Computed values

Q: What does RPA, on RPBE's structures give for a (010)-oriented SnZr₂Er surface [Cmcm] (sites: 2)?
A: The RPA adsorption energy of CO is -2.88 eV.

Task: estimate the G₀W₀@r2SCAN result for Sr2Sb2O7 [Imma] (start: r²SCAN).
Answer: smallest direct quasiparticle gap from G0W0 on top of r2SCAN 4.36 eV and ΔE_g (direct minus fundamental, G0W0 from r²SCAN) 0.31 eV

Task: estimate the r2SCANh result for In₇BiLa₂₄O₄₈ [Cm].
Answer: theoretical bandgap 3.38 eV

Task: estimate the r2SCAN+rVV10 result for a (101̄1)-oriented Be₁₇Zr₂ surface [R3̄m].
Answer: E_surf 2.88 J m-2

Q: What does DFT-r2SCAN give for the (001) surface of Y7BeIn8Te16 [C2]?
A: The E_surf is 0.15 J m-2.

Task: estimate the DFT-r2SCAN result for Ga₅Cu₇ [P1̄].
Answer: magnetic moment 0.00 μB per atom

Q: What does HSE06, of the electrons alone, at long wavelengths give for Sr6HfO8 [Fm-3m]?
A: The n is 1.790 and the birefringence is 0.000.

Task: estimate the the study of a defect (r2SCAN, against HSE06's band edges, with one trapped carrier's self-interaction removed) result for Mg on Al's site in Al2GeTe [I-42d].
Answer: mid-gap defect formation energy in the most favourable chemical-potential limit 1.10 eV